Formula & Symmetry & System & Functional & Remark & Result \\
\hline
bare Ru(0001) & - & reaction CoCp(CO)2 → Co(C5H5)(CO)* + CO* (CoCp(CO)2 = dicarbonyl(cyclopentadienyl)cobalt) at a full inhibitor layer of bis(dimethylamino)dimethylsilane (bound by SiMe2(NMe2)2 → SiC6H17N2* + ½ H2; 1.9 per nm²), less one molecule per cell,, 1.57 nm² cell, gas at 10 Pa & transition-state theory on optB88-vdW//r²SCAN+rVV10 & not checked against measurements; from a constrained structure, not a true saddle; with estimated vibrations & log10 of the reverse rate constant in s⁻¹ (250 °C) 8.4; log10 of the forward rate per site in s⁻¹, ignoring the reverse reaction (250 °C) 4.2 \\
the aqueous equilibrium [Sn(OH)6]²⁻ + HF ⇌ [SnF(OH)5]²⁻ + H2O & - & - & r²SCAN-D4/SMD//B3LYP-D4 with no outer waters & not checked against measurements, and ωB97M-V/SMD's mean absolute error on binding constants is 8.1 log units & log10 of the equilibrium constant at 25 °C 11.5 \\
bare wurtzite ZnO(10-10) & - & reaction Zn* + ZrCl4(g) → [1 Zr in Zn's place, with 2 Cl adsorbed]* + ZnCl2(g) at a top Zn atom (originally bonded to 3 O), 1.34 nm² cell & rev-vdW-DF2//r²SCAN+rVV10 & not checked against measurements & reaction energy of the conversion -2.60 eV \\
Na interstitial in a-Cu$_{50}$Ta$_{50}$ & - & relaxed from the largest voids, site-averaged & PBEsol on r²SCAN geometries & the same calculation in r2SCAN missed its lab check; a learned potential made the glass; some hops end in hardly any well; single hops understate the barrier to diffusion & barrier of the easiest single hop 1.16 eV \\
bare TiN(100) surface & - & Si atom (bonded to 4 F, and to N of the surface) of intact adsorbed SiF4, coverage = 0.86/nm2 & r²SCAN ΔSCF on r²SCAN+rVV10 geometries & its lab check passed, but had no case like this & core-level Si 2p3/2 binding energy (from the Fermi level, calibrated to one measured line) 104.18 eV \\
monoclinic HfO2 & P21/c & Cu on Hf's site, net spin 1 μB at charge 0 and 2 μB at charge -1, in a metastable form at charge -1 & HISS & the same atoms are lower as another defect; such values missed their lab check & vertical emission energy if radiative (electron capture at charge 0) 3.76 eV; vertical photoionization energy (electron release from charge -1) 6.32 eV \\
InGaZnO$_{4}$ with an amorphous structure & - & O atom (bonded to 2 In, 1 Ga and 1 Zn; 2.83 Å from the defect) at interstitial H (charge -1; as H on metal; nearest metals Zn at 1.7 Å, Zn at 1.7 Å, In at 2.6 Å, Ga at 3.3 Å and Zn at 3.3 Å) & r²SCAN & not checked against measurements; a learned potential made the glass; usually not the lowest form at this charge; without the cell's charged background, about 0.2 eV higher per unit of positive charge; with the core hole its sign may differ & initial-state O 1s binding-energy shift (relative to its element's mean in the defect-free film) 0.34 eV; initial-state O 1s binding-energy shift (relative to the same atom without the defect) 0.04 eV \\
complex of one oxygen vacancy and 2 additional hydrogen atoms near the boundary between an amorphous Al$_{2}$O$_{3}$ film and bixbyite-phase In$_{2}$O$_{3}$(001) & - & a-Al$_{2}$O$_{3}$ side of interface 1, d = 1.9 Å & HSE06 & one site in one model; includes a wider rearrangement of the stack; a lower structure may be missing; not checked against measurements & binding energy (positive if bound) relative to 2 free H atoms (charge +2 before and after) 4.09 eV \\
P at the Σ13(510)[001] symmetric tilt GB in bcc Mo & - & solute coverage 1.32 atoms/nm² & r²SCAN & this method missed its lab check & segregation energy from its most stable site in bulk Mo (negative if bound) (most stable site) -2.47 eV \\
one adsorbed Ir atom at an A-type step (square microfacet) of Ir(111) with an alternating Ir–Al step edge & - & - & transition-state theory on PBEsol with r²SCAN+rVV10's prefactor & the same calculation in r2SCAN+rVV10 missed its lab check on barriers; the adatom is metastable, as it's lower once it enters or rearranges the surface; the added element's arrangement is assumed; the prefactor is assumed, and may be tenfold off & rate per path of descending the step by exchange (25 °C) 6e+10 s⁻¹ \\
TiO$_{2}$ (rutile) & - & (110) film strained 25% of the way to the lattice of RhO2, space group Ima2 & PBEsol & not checked against measurements; its symmetry isn't settled & strain energy relative to the stress-free cell 5.4 meV per formula unit; mean in-plane stress (positive if tensile) 1.6 GPa; strain imposed on the film's plane through the basal lattice constant (positive if tensile) -0.68 %; strain imposed on the film's plane through lattice constant c (positive if tensile) 1.19 % \\
substitutional Nb on the W site in freestanding 2H-WS$_{2}$ monolayer & - & - & r²SCAN+rVV10 & a lower bound, as the guest's own compounds aren't counted; not checked against measurements & formation energy when neutral (W-rich, with Nb from bcc Nb) -0.63 eV; formation energy when neutral (S-rich, with Nb from bcc Nb) -3.18 eV \\
zinc blende Ge$_{0.5}$Si$_{0.5}$ & - & Pd-for-Ge substitution, ordered host, defect in charge state 0 & PBEsol (partly with r²SCAN force constants) + T-matrix & not checked against measurements; rough, as its electronic state depends on the k-points; the real, disordered material conducts heat much less well; the force constants are rough & resonant phonon-scattering frequency 1.1 THz \\
an intermediate of the gas-phase silylation WH2Cp2 + SiH4 → WH2(SiH3)Cp + CpH & - & singlet, whose only reacting bonds are the old W-C and the new W-Si & ωB97X-D3(BJ) & - & H-C distance (bond that the reaction forms) 2.37 Å; H-C Mayer bond order (bond that the reaction forms) 0.06 \\
polar orthorhombic (Pca21) ZrO2 with Mg on 9.38% of the cation sites and compensating vacancies on 4.69% of the O sites & - & stress-free, one quasi-random Zr29Mg3O61 cell & r²SCAN+rVV10 & a more distorted form of the stress-free polar phase is lower & effective coordination number of Mg 5.2; mean bond length of Mg 2.082 Å; effective coordination number of Zr 6.5; mean bond length of Zr 2.136 Å; effective coordination number of O 3.4; mean bond length of O 2.133 Å \\
single Cu atom on S-deficient freestanding monolayer 1H-NbS$_{2}$, one S atom removed from the top surface & - & - & rev-vdW-DF2 & not checked against measurements & barrier to pass through the sheet from where it lands (from above) 2.24 eV; barrier to pass through the sheet from where it lands (from below) 2.16 eV \\
bare tungsten(110) & - & HfCl4 adsorbed on a full inhibitor layer of butyltrihydroxysilane (bound by Si(nBu)(OH)3 → SiC4H11O3* + ½ H2; 5.4 per nm²), in-plane cell area 1.48 nm², pressure of the gas 10 Pa & transition-state theory on r²SCAN+rVV10 & not checked against measurements; with estimated vibrations & log10 of the equilibrium fractional coverage by the intact molecule, ignoring reactions (250 °C) -9.8 \\
defect complex of an oxygen vacancy and an added fluorine atom near the a-Al$_{2}$O$_{3}$/a-InGaZnO$_{4}$ heterointerface & - & a-InGaZnO$_{4}$ side of interface 2, d = 2.5 Å & HISS & one site in one model; shallow levels aren't counted & stable charge across the gap of amorphous InGaZnO4 1 e \\
amorphous ternary oxide containing gallium and zinc in a mole ratio of 5 to 1 & - & Ga atom (bonded to 4 O; 3.32 Å from the defect) at an O vacancy (charge 0; the missing O was bonded to 2 Ga and 2 Zn; nearest metals Ga at 1.5 Å, Ga at 1.7 Å, Zn at 2.5 Å, Zn at 2.6 Å and Ga at 3.3 Å) & LAK on r²SCAN geometries & such values missed their lab check; a learned potential made the glass & quadrupole coupling C_Q of ⁷¹Ga 19.5 MHz \\
1-methoxy-2-methyl-2-propanol adsorbed on hydroxylated α-Al2O3(0001), with 15.3 bridging OH per nm² & - & coverage 0.73 × 10¹⁴ cm⁻², molecular state & r²SCAN+rVV10 & - & net Bader charge on the adsorbate -0.03 e; vacuum level shift on adsorption -0.22 eV \\
the aqueous cleavage of the Si-N bond of Si(OH)3-NH2 (a cluster model of silicon nitride) by water & - & 3 further explicit waters, in pure water, associative path & DLPNO-CCSD(T)/CBS//B3LYP-D4 plus ωB97M-V/SMD solvation & this method missed its lab check & Gibbs energy of the reactant complex relative to the separated reactants (25 °C) 10.7 kJ/mol; Gibbs energy of the first transition state relative to the separated reactants (Si-O forms and 2 H transfers, 25 °C) 62.3 kJ/mol; Gibbs energy of the intermediate relative to the separated reactants (adduct, 25 °C) -7.6 kJ/mol; Gibbs energy of the second transition state relative to the separated reactants (Si-N breaks, 25 °C) 7.2 kJ/mol; Gibbs energy of the product complex relative to the separated reactants (25 °C) -38.2 kJ/mol \\
zinc-blende GaSb & F-43m & F on Sb's site, neutral, F relaxed off the site, like an interstitial beside a vacancy, 1e20 defects/cm³ & HSE06 (partly with r²SCAN force constants) + T-matrix and Boltzmann transport & the same calculation in r2SCAN missed its lab check; from a small supercell, whose images affect the defect strongly & lattice thermal conductivity at 200 K 17.4 W/(m K); lattice thermal conductivity at 400 K 11.3 W/(m K); lattice thermal conductivity at 600 K 8.58 W/(m K) \\
the gas-phase reaction Ga(NH2)3 → Ga(NH2)2 + NH2 & - & - & CCSD(T)//PBE0-D3(BJ) & not checked against measurements & bond dissociation enthalpy at 298 K 378.9 kJ/mol \\
antipolar orthorhombic (Pbca) Hf0.5Zr0.5O2 with Y on 6.25% of the cation sites and compensating vacancies on 1.56% of the O sites & - & clamped to the polar phase's (111) plane at +1% biaxial strain, in its own lowest orientation, one quasi-random Hf15Zr15Y2O63 cell & r²SCAN & not checked against measurements & shortest edge of the pseudocubic cell 5.070 Å; middle edge of the pseudocubic cell 5.129 Å; longest edge of the pseudocubic cell 5.282 Å \\